First-principles data

r2SCAN meta-GGA predicts that Ni₆₃B₃₇ glass (remark: a learned potential made the glass) has a density of 7.736 g/cc, a mean coordination of 11.377, an average nearest-neighbor bond length of 2.297 angstrom and an energy of formation ΔEf of -0.173 eV/atom. r2SCAN meta-GGA predicts that 51.5Ta₂O₅·48.5SrO glass (remark: a learned potential made the glass) has a static dielectric constant of 17.000.